Simulation summary

Calculations on a neutral Zr-on-Hf antisite in HfZr3Nb2N6 (space group P-6m2) (48-atom cell) with DFT (PBEsol) yield an electronic density of states near the Fermi level (within about 0.4 eV) of 0.349 states/eV per atom.

Calculations on the O_N defect (next to 6 Zr) in ordered Hf0.25Zr0.75N (space group Pm-3m, #221) (substitution level 1/32) with LAK yield an electronic density of states near the Fermi level (within about 0.4 eV) of 0.297 states/eV per atom.

Calculations on the neutral V_W defect in NbWMo2 (space group Cmm2, #35) (cell size N_atoms = 36) with DFT (r2SCAN) yield an electronic density of states near the Fermi level (within about 0.4 eV) of 0.605 states/eV per atom.

With MS2, we obtain for TaAlCSi (space group R3m, #160) an electronic density of states near the Fermi level (within about 0.4 eV) of 0.266 states/eV per atom.

With DFT (r2SCAN), we obtain for KPb2 (space group Fd-3m) (remark: doubtful) an electronic density of states near the Fermi level (within about 0.4 eV) of 0.655 states/eV per atom.

With DFT (PBEsol), we obtain for Ge2SiC (space group Pmm2, #25) an electronic density of states near the Fermi level (within about 0.4 eV) of 0.240 states/eV per atom.

With optB88-vdW, we obtain for ZrNi5 (space group F-43m, #216) (remark: doubtful) an electronic density of states near the Fermi level (within about 0.4 eV) of 1.038 states/eV per atom.

Calculations on PdPtAs4 (space group P21/c, #14) with DFT (r2SCAN) yield an electronic density of states near the Fermi level (within about 0.4 eV) of 0.124 states/eV per atom and an alloy formation enthalpy from the Pa-3 parent compounds PtAs2 and PdAs2 of 0.928 meV/atom.

Calculations on Nb6B3C (space group Amm2, #38) with DFT (r2SCAN) yield an electronic density of states near the Fermi level (within about 0.4 eV) of 0.262 states/eV per atom and an alloy formation enthalpy from the P4/mbm parent compounds Nb3B2 and Nb3C2 of -13.08 meV/atom.

With DFT (PBE), we obtain for HfW2TiO8 (space group Cmmm, #65) an electronic density of states near the Fermi level (within about 0.4 eV) of 0.409 states/eV per atom.

With r2SCAN+rVV10, we obtain for Fe substituting for Co (site 1 of 2) in RuCo4Si10 (space group C2/m) (1 in 8) an electronic density of states near the Fermi level (within about 0.4 eV) of 0.373 states/eV per atom.

Calculations on the neutral V_Si defect (site 7 of 7) in Si7C5Ge2 (space group P1, #1) (cell size N_atoms = 28) with DFT (r2SCAN) yield an electronic density of states near the Fermi level (within about 0.4 eV) of 0.130 states/eV per atom.

Calculations on tantalum (Ta) (space group Im-3m, #229) with DFT (PBE) yield an electronic density of states near the Fermi level (within about 0.4 eV) of 1.308 states/eV per atom.

Calculations on NbSF2 (space group P4/mmm, #123) with DFT (PBE) yield an electronic density of states near the Fermi level (within about 0.4 eV) of 0.484 states/eV per atom.

Calculations on NbSi2 (space group P3212) with DFT (LDA) (remark: doubtful: the average over energy may be far from the value at the Fermi level itself, and can even change the other way) yield an electronic density of states near the Fermi level (within about 0.4 eV) of 0.322 states/eV per atom.

Calculations on the neutral Al_W defect in WMoCuAl5 (space group P4/mmm, #123) (cell size N_atoms = 32) with DFT (PBE) yield an electronic density of states near the Fermi level (within about 0.4 eV) of 0.333 states/eV per atom.

With PW91, we obtain for Ti3V2Si3 (space group P63/mcm) (remark: doubtful: the average over energy may be far from the value at the Fermi level itself, and can even change the other way) an electronic density of states near the Fermi level (within about 0.4 eV) of 0.694 states/eV per atom.

With DFT (LDA), we obtain for WVSe2Te2 (space group P-6m2, #187) an electronic density of states near the Fermi level (within about 0.4 eV) of 0.398 states/eV per atom, an electron spin polarization in an energy window around EF of -16.85 % and a maximum site-projected spin moment of 0.790 μ_B.

With DFT (PBEsol), we obtain for LaIrCd (space group P-62m, #189) an electronic density of states near the Fermi level (within about 0.4 eV) of 0.525 states/eV per atom.

With vdW-DF-C09, we obtain for SnGeSe4 (space group P-3m1) (remark: doubtful) an electronic density of states near the Fermi level (within about 0.4 eV) of 0.228 states/eV per atom.

With DFT (r2SCAN), we obtain for the neutral Hf_Ti defect in HfTi2NbN4 (space group P-1, #2) (cell size N_atoms = 32) (remark: doubtful: the cells may differ in a second way, such as a distortion that only some of them made, so their differences needn't come from the stated change) an electronic density of states near the Fermi level (within about 0.4 eV) of 0.350 states/eV per atom.

Calculations on the neutral V_Ge defect (site 1 of 2) in R8 germanium (32-atom supercell at +1% (0001) epitaxial strain) with DFT (PBE) yield an electronic density of states near the Fermi level (within about 0.4 eV) of 0.260 states/eV per atom.

With PBE+D3(BJ), we obtain for the P_Se defect (next to 3 Mo) in MoVS2Se2 (space group P3m1, #156) (substitution level 1/8) an electronic density of states near the Fermi level (within about 0.4 eV) of 0.422 states/eV per atom, an electron spin polarization in an energy window around EF of -18.43 %, a total magnetic moment per cell of 3.285 μ_B and a maximum site-projected spin moment of 0.777 μ_B.

Calculations on Hf2Nb3CN4 (space group Cm, #8) with DFT (PBE) yield an electronic density of states near the Fermi level (within about 0.4 eV) of 0.363 states/eV per atom.

With GFN1-xTB (tight binding), we obtain for N substituting for S (next to 2 Nb and 1 Ti) in TiNbS4 (space group Cmmm) (1 in 16) (remark: doubtful: it relaxed to a cell whose proportions differ from the given one's by over 8%) an electronic density of states near the Fermi level (within about 0.4 eV) of 0.789 states/eV per atom.

Calculations on a neutral C vacancy (next to 4 W) in WSiC2 (space group P3m1) (32-atom cell) with DFT (r2SCAN) yield an electronic density of states near the Fermi level (within about 0.4 eV) of 0.269 states/eV per atom.

With DFT (PBEsol), we obtain for TiMoWNiGe8 (space group Pm, #6) an electronic density of states near the Fermi level (within about 0.4 eV) of 0.345 states/eV per atom and an alloy formation enthalpy from the Pm parent compounds TiMo2NiGe8 and TiW2NiGe8 of 0.422 meV/atom.

Calculations on Lu2PtCoSb2 (space group R3m) with PW91 yield an electronic density of states near the Fermi level (within about 0.4 eV) of 0.610 states/eV per atom.

Calculations on the neutral Ga_As defect in InGaNAs (space group P3m1, #156) (cell size N_atoms = 36) with DFT (PBEsol) yield an electronic density of states near the Fermi level (within about 0.4 eV) of 0.109 states/eV per atom.

Calculations on the Bi_Sn defect (site 2 of 2) in GeSi2C2Sn (space group P3m1, #156) (doped with 16.7% bismuth) with PBE+D3(BJ) yield an electronic density of states near the Fermi level (within about 0.4 eV) of 0.128 states/eV per atom.

Calculations on BaIr2P2 (space group I4/mmm, #139) with DFT (PBE) yield an electronic density of states near the Fermi level (within about 0.4 eV) of 0.459 states/eV per atom.

With optB88-vdW, we obtain for Ge2SbGaTe5 (space group P3m1, #156) an electronic density of states near the Fermi level (within about 0.4 eV) of 0.325 states/eV per atom.